Calculated properties

## TlBa2PbTi2Nb2O12 (P-4m2)
DFT (r2SCAN) results
density: 7.38 g/cm³
energy above competing phases: 55 meV/atom
cohesive energy: 6.09 eV/atom
states at Fermi level: 0.20 per eV per atom

## HgZnSi2As3P (P1), start: r²SCAN
GW (G₀W₀@r2SCAN) results
calculated band gap: 1.8 eV